Simulation summary

Compound	Symmetry	Functional	Result
C13H9Cl2N5	P-1	r2SCAN+rVV10	mean atoms-in-molecules (AIM) basin volume for C 10.1 Å³; mean atoms-in-molecules (AIM) basin volume for H 6.0 Å³; mean atoms-in-molecules (AIM) basin volume for N 13.0 Å³; mean atoms-in-molecules (AIM) basin volume for Cl 29.8 Å³
V2MoTe6	C2/m	r2SCAN+rVV10	mean atoms-in-molecules (AIM) basin volume for V 11.1 Å³; mean atoms-in-molecules (AIM) basin volume for Mo 16.3 Å³; mean atoms-in-molecules (AIM) basin volume for Te 32.4 Å³
TbTaO4	C2/c	r2SCAN	mean atoms-in-molecules (AIM) basin volume for Tb 13.1 Å³; mean atoms-in-molecules (AIM) basin volume for Ta 9.6 Å³; mean atoms-in-molecules (AIM) basin volume for O 12.9 Å³
Zn4SiS6	Cc, monoclinic	r2SCAN	mean atoms-in-molecules (AIM) basin volume for Zn 13.1 Å³; mean atoms-in-molecules (AIM) basin volume for Si 5.0 Å³; mean atoms-in-molecules (AIM) basin volume for S 26.6 Å³
thallium indium bromide (Tl3In2Br6)	C2/m, monoclinic	r2SCAN+rVV10	mean atoms-in-molecules (AIM) basin volume for Tl 32.9 Å³; mean atoms-in-molecules (AIM) basin volume for In 23.0 Å³; mean atoms-in-molecules (AIM) basin volume for Br 35.4 Å³
calcium manganese copper arsenide (CaMnCuAs2)	I-4m2, tetragonal	r2SCAN	mean atoms-in-molecules (AIM) basin volume for Ca 14.6 Å³; mean atoms-in-molecules (AIM) basin volume for Mn 12.8 Å³; mean atoms-in-molecules (AIM) basin volume for Cu 14.3 Å³; mean atoms-in-molecules (AIM) basin volume for As 27.2 Å³
ScMgZr2N	P4/mmm	r2SCAN	mean atoms-in-molecules (AIM) basin volume for Sc 13.4 Å³; mean atoms-in-molecules (AIM) basin volume for Mg 7.4 Å³; mean atoms-in-molecules (AIM) basin volume for Zr 28.3 Å³; mean atoms-in-molecules (AIM) basin volume for N 14.1 Å³
YNiGa2 intermetallic	Cmmm, orthorhombic	r2SCAN	mean atoms-in-molecules (AIM) basin volume for Y 16.0 Å³; mean atoms-in-molecules (AIM) basin volume for Ni 16.1 Å³; mean atoms-in-molecules (AIM) basin volume for Ga 19.6 Å³
Hf2Ti4Ge3N3	C2/c, monoclinic	r2SCAN	mean atoms-in-molecules (AIM) basin volume for Hf 12.9 Å³; mean atoms-in-molecules (AIM) basin volume for Ti 9.5 Å³; mean atoms-in-molecules (AIM) basin volume for Ge 21.1 Å³; mean atoms-in-molecules (AIM) basin volume for N 11.7 Å³
cesium europium bromide (CsEuBr3)	Pnma, orthorhombic	r2SCAN+rVV10	mean atoms-in-molecules (AIM) basin volume for Cs 40.6 Å³; mean atoms-in-molecules (AIM) basin volume for Eu 20.8 Å³; mean atoms-in-molecules (AIM) basin volume for Br 44.0 Å³
ZrTiCuGa intermetallic	F-43m, cubic	r2SCAN	mean atoms-in-molecules (AIM) basin volume for Zr 15.4 Å³; mean atoms-in-molecules (AIM) basin volume for Ti 12.4 Å³; mean atoms-in-molecules (AIM) basin volume for Cu 17.6 Å³; mean atoms-in-molecules (AIM) basin volume for Ga 21.0 Å³
Bi2Te3	Fmm2	r2SCAN+rVV10	mean atoms-in-molecules (AIM) basin volume for Bi 27.1 Å³; mean atoms-in-molecules (AIM) basin volume for Te 41.7 Å³
Zr2SnSiTe2	P-4m2, tetragonal	r2SCAN	mean atoms-in-molecules (AIM) basin volume for Zr 15.1 Å³; mean atoms-in-molecules (AIM) basin volume for Sn 23.5 Å³; mean atoms-in-molecules (AIM) basin volume for Si 21.7 Å³; mean atoms-in-molecules (AIM) basin volume for Te 30.7 Å³
Sr2RhIrIn4 intermetallic	Amm2, orthorhombic	r2SCAN	mean atoms-in-molecules (AIM) basin volume for Sr 19.5 Å³; mean atoms-in-molecules (AIM) basin volume for Rh 24.8 Å³; mean atoms-in-molecules (AIM) basin volume for Ir 27.8 Å³; mean atoms-in-molecules (AIM) basin volume for In 25.5 Å³
Sc4NiAu3 intermetallic	P4/mmm, tetragonal	r2SCAN	mean atoms-in-molecules (AIM) basin volume for Sc 11.0 Å³; mean atoms-in-molecules (AIM) basin volume for Ni 21.9 Å³; mean atoms-in-molecules (AIM) basin volume for Au 27.2 Å³
SrInGa2 intermetallic	Pnma, orthorhombic	r2SCAN	mean atoms-in-molecules (AIM) basin volume for Sr 20.7 Å³; mean atoms-in-molecules (AIM) basin volume for In 27.6 Å³; mean atoms-in-molecules (AIM) basin volume for Ga 25.8 Å³
TiMnFe intermetallic	Imma, orthorhombic	r2SCAN	mean atoms-in-molecules (AIM) basin volume for Ti 11.1 Å³; mean atoms-in-molecules (AIM) basin volume for Mn 14.4 Å³; mean atoms-in-molecules (AIM) basin volume for Fe 14.9 Å³
radium calcium fluoride (Ra3CaF8)	I4/mmm, tetragonal	r2SCAN	mean atoms-in-molecules (AIM) basin volume for Ra 27.8 Å³; mean atoms-in-molecules (AIM) basin volume for Ca 12.5 Å³; mean atoms-in-molecules (AIM) basin volume for F 16.3 Å³
Co3Ir2 intermetallic	R-3m, rhombohedral	r2SCAN	mean atoms-in-molecules (AIM) basin volume for Co 10.7 Å³; mean atoms-in-molecules (AIM) basin volume for Ir 15.3 Å³
KLiV2O6	C2/c	r2SCAN	mean atoms-in-molecules (AIM) basin volume for K 19.6 Å³; mean atoms-in-molecules (AIM) basin volume for Li 3.2 Å³; mean atoms-in-molecules (AIM) basin volume for V 7.7 Å³; mean atoms-in-molecules (AIM) basin volume for O 18.4 Å³
RhZnSn	P4/nmm	r2SCAN	mean atoms-in-molecules (AIM) basin volume for Rh 18.8 Å³; mean atoms-in-molecules (AIM) basin volume for Zn 13.2 Å³; mean atoms-in-molecules (AIM) basin volume for Sn 18.4 Å³
BaSrMgZn intermetallic	P4mm, tetragonal	r2SCAN	mean atoms-in-molecules (AIM) basin volume for Ba 33.4 Å³; mean atoms-in-molecules (AIM) basin volume for Sr 24.0 Å³; mean atoms-in-molecules (AIM) basin volume for Mg 44.1 Å³; mean atoms-in-molecules (AIM) basin volume for Zn 38.8 Å³
BaCaZn2In2 intermetallic	P-3m1, trigonal	r2SCAN	mean atoms-in-molecules (AIM) basin volume for Ba 31.3 Å³; mean atoms-in-molecules (AIM) basin volume for Ca 14.2 Å³; mean atoms-in-molecules (AIM) basin volume for Zn 25.3 Å³; mean atoms-in-molecules (AIM) basin volume for In 33.8 Å³
tantalum niobium boride (TaNbB2)	Amm2, orthorhombic	r2SCAN	mean atoms-in-molecules (AIM) basin volume for Ta 13.2 Å³; mean atoms-in-molecules (AIM) basin volume for Nb 12.7 Å³; mean atoms-in-molecules (AIM) basin volume for B 9.7 Å³